Computed values

MACE-MPA-0 (machine-learned potential) run on Cs2AcBiTe4 (P2/m) finished: bulk modulus B = 23 GPa
hybrid DFT (HSE06) run on Ba2AuAs (Fm-3m, #225) finished: bulk modulus B = 37 GPa
PBEsol+D3(BJ) run on ordered Mg0.25Cd0.75Te0.5Se0.5 (Cmm2, #35) finished: bulk modulus B = 50 GPa
MACE-MPA-0 (machine-learned potential) run on ordered NiGe0.25Si0.75 (Cmc21, #36) finished: bulk modulus B = 156 GPa
PET-MAD-S 1.6 (machine-learned potential) run on Y2Pt2In (P4/mbm, #127) finished: bulk modulus B = 91 GPa
hybrid DFT (HSE06) run on PdNiPtSi2 (Pmc21) finished: bulk modulus B = 201 GPa
DFT (PBEsol) run on MgZnGaPN4 (Pc, #7) finished: bulk modulus B = 178 GPa
PET-OMat-S+D3(BJ) (machine-learned potential) run on Ba2PbBr3I3 (P-62m, #189) finished: bulk modulus B = 31 GPa